{"formula": "Ni–(cyclic C(CHCH3)CHCHCHCH) fragment on the Ni(111) surface", "xc": "RPBE//rev-vdW-DF2", "remark": "the same calculation in rev-vdW-DF2 missed its lab check", "formation energy with Ni(s), CH4(g) and H2(g) as reference states [eV]": 9.26}
{"formula": "a-InGaZnO (In:Ga:Zn = 1:3:2)", "case": "O atom (bonded to 3 Ga and 1 Zn at 1.90 to 2.04 Å), defect-free, quenched sample 1", "xc": "r2SCAN", "remark": "such values missed their lab check; a learned potential made the glass", "¹⁷O quadrupolar coupling constant C_Q [MHz]": -1.08, "asymmetry ηQ of the quadrupole coupling tensor": 0.60}
{"formula": "single F-for-O substitution in a low-density model of amorphous InGaZnO4 at 5.53 g/cm³", "case": "at an O site originally bonded to Ga at 1.90 Å, In at 2.25 Å, In at 2.25 Å, In at 2.32 Å", "xc": "r2SCAN", "remark": "a learned potential made the glass; not checked against measurements; one site in one model; includes a lasting rearrangement of the glass; a lower form of another sort isn't counted", "trap depth Ec − Et (+/-) [eV]": -1.18}
{"formula": "Hf–N bond scission in Hf(OH)3-NHHf(OH)3 (oxidized Hf nitride surface cluster) by aqueous H2O2 with retention of the O–O bond", "case": "3 further explicit waters, etchant at 1 mol/L, a path on which the metal first binds the new group", "xc": "r2SCAN-D4/SMD//B3LYP-D4", "remark": "this method missed its lab check; the metal has fewer neighbors than in many solids, so may react far more easily than its film; the metal may hold too few waters; ωB97M-V's barriers on metals are below measured ones; forms with a further bridge, which can be much lower, were left out", "free energy of activation ΔG_act (25 °C, max. rise from reactants or any prior minimum) [kJ mol⁻¹]": 60.9, "log10 of the pseudo-first-order Eyring rate constant per bond in s⁻¹ at 25 °C and 1 mol/L etchant": 2.1}
{"formula": "N-for-O substitution in the TaN(001)/a-HfO2/TaN(001) stack (excess O: 4.8 nm⁻²)", "case": "9.0 Å from the electrode's outer plane at interface 1, in the amorphous HfO2, at a site bonded to 3 Hf, 8.0×10¹³ per cm²", "xc": "r2SCAN", "remark": "one site in one model; not checked against measurements", "formation energy with the electron reservoir at the electrode Fermi level and N2 and O2 molecules as the atomic reservoirs [eV]": 3.52}
{"formula": "gas-phase dissociative electron attachment e⁻ + WF5(OtBu) → WF5 + OtBu⁻", "xc": "ωB97M-V//ωB97X-D3(BJ)", "remark": "not checked against measurements", "thermodynamic threshold energy at 0 K [eV]": 2.18}
{"formula": "amorphous HfO2 with 6.7 OH per 100 Å² of surface", "case": "reaction O-H* + Hf(NMe2)4 → O-Hf(NMe2)3* + HNMe2 (Hf(NMe2)4 = tetrakis(dimethylamido)hafnium) at a full inhibitor layer of acetylacetone (enol) (bound by Hacac + OH* → C5H7O2* + H2O; 3.3 per nm²), less one molecule per cell,, 1.19 nm² cell", "xc": "ωB97M-V//r2SCAN+rVV10", "remark": "not checked against measurements; a surface atom is drawn up, over an unknown barrier; an unconfirmed saddle; one patch of a glass that a learned potential made", "ETS − E(separated reactants) [eV]": 0.70, "activation energy Ea referenced to the adsorbed state [eV]": 1.56, "inhibitor-induced shift in transition-state energy (inhibited minus uninhibited surface, each at its best site) [eV]": 2.83}
{"formula": "gaseous Mo(OMe)", "case": "name: methoxomolybdenum", "xc": "binary-encounter-Bethe (BEB) theory on Hartree-Fock orbitals with an ωB97M-V threshold", "remark": "not checked against measurements; Hartree-Fock's electronic state may differ from DFT's", "electron-impact TICS at 8 eV [Å²]": 0.160, "electron-impact TICS at 10 eV [Å²]": 0.617, "electron-impact TICS at 12 eV [Å²]": 1.34, "electron-impact TICS at 15 eV [Å²]": 2.65, "electron-impact TICS at 20 eV [Å²]": 4.77, "electron-impact TICS at 30 eV [Å²]": 7.53}
{"formula": "single interstitial Ir atom in a-Ti42C17N41", "case": "relaxed from the largest voids, mean over sites", "xc": "r2SCAN", "remark": "a learned potential made the glass", "QB(Ir) at the TS of the lowest-Ea hop [e]": -0.15, "volume enclosed by the zero-flux surfaces around Ir at the lowest-barrier hop's saddle point [Å³]": 20.5, "magnetic moment of Ir at the saddle point of the lowest-barrier hop [μ_B]": 0.0, "nearest-neighbor distance of Ir at the saddle point of the lowest-barrier hop [angstrom]": 2.01}
{"formula": "CH3NC(CH)O(ads) on Ru(10-11)", "xc": "optB88-vdW//rev-vdW-DF2", "remark": "the same calculation in rev-vdW-DF2 missed its lab check", "E_form using CH4, H2O, NH3 and H2 gases as references [eV]": 2.31}
{"formula": "bare Mo(110)", "case": "reaction Mo(PhEt)2 → C16H19Mo* + H* (by C-H scission; Mo(PhEt)2 = bis(ethylbenzene)molybdenum) at a full inhibitor layer of ethanol (bound by EtOH → C2H5O* + ½ H2; 5.9 per nm²), 1.54 nm² cell", "xc": "r2SCAN+rVV10", "remark": "not checked against measurements; an unconfirmed saddle", "ETS − E(separated reactants) [eV]": 0.64, "activation energy Ea referenced to the adsorbed state [eV]": 1.14, "inhibitor-induced shift in transition-state energy (inhibited minus uninhibited surface, each at its best site) [eV]": 4.17}
{"formula": "β-Si3N4", "sg": "P6_3/m, No. 176", "case": "C-for-Si substitution neighboring an interstitial H atom, net spin 1 μB at charge -2 and 0 μB at charge -3, in a metastable form at charge -3", "xc": "HSE06", "remark": "it has rearranged away from the named sites; one charge is never the lowest (negative U); from an extrapolated curve; such barriers missed their lab check, and real ones can be far lower", "classical barrier for hole capture at charge state -3 (configuration-coordinate diagram) [eV]": 1.78}